According to HISS, HgNa₂SiS₄ (#121) (in the Na₂HgSiSe₄ lattice) (remark: without LO-TO splitting) has a highest zone-center phonon frequency of 495 cm⁻¹.
At the PBEsol level, InLaSe₂ (#166) shows an elastic constant C13 of 29.12 GPa, an elastic constant C33 of 61.37 GPa, an elastic constant C44 of 24.97 GPa, a Poisson's ratio (Hill average) of 0.281, a longitudinal speed of sound in a polycrystal of 3.386 km/s and a transverse speed of sound in a polycrystal of 1.868 km/s.
According to r²SCAN, Al₄GaSb₅ (#119) has a hole mass (harmonic mean over directions) of 0.175 m_e.
According to vdW-DF-cx, HfH₂SeS (#12) has a volume of 20 Å³ per atom.